## CoNi2Se4 (C2/m), (001) surface, 5.3 Å film
r2SCAN+SOC results
electron work function: 5.35 eV

## Ag2H2F5(010) surface (Immm, orthorhombic), 4.8 Å film
HSE06 results
remark: doubtful
electron work function: 8.07 eV

## Sr2Rh4Sn3Bi (P-4m2), neutral Sr vacancy, 30-atom cell
HSEsol results
near-Fermi-level density of states (DOS, window half-width ≈ 0.4 eV): 0.420 states/eV per atom

## Ag2ZnGeS4 (Pmn21), (110) surface, 10.2 Å film
PET-OMAD-S (machine-learned potential) results
surface energy σ: 0.22 J/m^2

## Sc2CrSbO8 (Cmmm, orthorhombic)
r2SCAN results
maximum atom-resolved spin moment: 1.058 Bohr magnetons

## W2TiMoSe8 (Pmm2), neutral W interstitial, 24-atom cell
vdW-DF-cx results
remark: doubtful: the cells may differ in a second way, such as a distortion that only some of them made, so their differences needn't come from the stated change
near-Fermi-level density of states (DOS, window half-width ≈ 0.4 eV): 0.405 states/eV per atom

## Y3Ag8(001) surface (C2/m, monoclinic), 10.9 Å film
r2SCAN results
electron work function: 3.98 eV

## TiTaMn(100) surface (I4mm, tetragonal), 10.6 Å film
BEEF-vdW results
near-Fermi-level density of states (DOS, window half-width ≈ 0.2 eV): 0.894 states/eV per atom
spin polarization ratio near the Fermi energy: 12.07 %
maximum atom-resolved spin moment: 3.689 Bohr magnetons

## CsBr, (10-10) thin film, about 13 Å thick, with Rb for the outermost Cs
PBEsol results
calculated direct gap Eg,dir: 3.938 eV

## NaBaHgBi(110) surface (F-43m, cubic), 5.7 Å film
HISS+SOC results
calculated direct gap Eg,dir: 1.190 eV

## RhPt5In2 (Pbam, orthorhombic), Co substitutional on Rh, 1 in 4
r2SCAN+rVV10 results
near-Fermi-level density of states (DOS, window half-width ≈ 0.4 eV): 0.675 states/eV per atom
spin polarization ratio near the Fermi energy: 0.64 %
total spin magnetic moment of the cell: 2.393 Bohr magnetons
maximum atom-resolved spin moment: 2.178 Bohr magnetons

## Nb3MoCN2 (Immm, orthorhombic)
PBEsol results
remark: without LO-TO splitting
top zone-centre optical mode: 704 1/cm

## FrAgSnCl2F4 (C2, monoclinic)
PBEsol results
static relative permittivity: 5.5

## YAuO2 (P6_3/mmc, hexagonal), La substitutional on Y, 1 in 8
r2SCAN results
lattice constant a: 3.596 Å
unit cell dimension c: 12.04 Å
average of the 6 shortest interatomic distances from the doping site: 2.401 Å
volumetric strain based on volume per atom: 2.122 %

## Fr2BiF6, (10-11) film, about 8 Å thick (on the ordered crystal's own axes), with Cl for the outermost F
HISS results
near-Fermi-level density of states (DOS, window half-width ≈ 0.2 eV): 0.172 states/eV per atom

## Co3NiCu2 (P-6m2), (11-20) surface, 7.4 Å film
EAM (force field) results
surface energy σ: 2.02 J/m^2